Computed values

| Crystal | Space group | System | Method | Remark | Result |
|---|---|---|---|---|---|
| InP(110) slab, initially bare, with Cl surface coverage of 10.9 atoms per square nanometre | - | reaction 1/2 Cl2(g) → Cl(surface), periodic surface cell, 1.47 nm² in area | r2SCAN+rVV10 | this method missed its lab check on metals; a rebuilt layer, which a real surface needn't reach | average reaction energy from zero to this coverage -1.72 eV; mean reaction energy between 8.2 nm⁻² and this coverage -1.47 eV |
| ZnInGaO4 | R3m | Li on In's site | DD-RSH-CAM | the host's gap may be too wide | (2+/1+) double donor level above the valence band 1.80 eV; (2+/1+) double donor level below the conduction band 2.67 eV; (1-/2-) double acceptor level above the valence band 2.57 eV; (1-/2-) double acceptor level below the conduction band 1.90 eV |
| amorphous indium gallium zinc oxide with an atomic ratio of In:Ga:Zn = 3:1:2 | - | In atom (bonded to 6 O; 3.88 Å from the defect) at an O vacancy (charge +2; the missing O was bonded to 2 In, 1 Ga and 1 Zn; nearest metals In at 2.1 Å, In at 2.3 Å, Ga at 2.4 Å, Zn at 2.9 Å and Ga at 3.3 Å) | HSE06 on r2SCAN geometries | such values missed their lab check, which had only other elements; a learned potential made the glass; includes a lasting rearrangement of the glass | indium-115 quadrupolar coupling C_Q 236 MHz |
| gas-phase dissociation BMeBr⁻ → BBr⁻ + CH3 | - | - | ωB97M-V//ωB97X-D3(BJ) | not checked against measurements | fragmentation energy at 0 K 3.53 eV |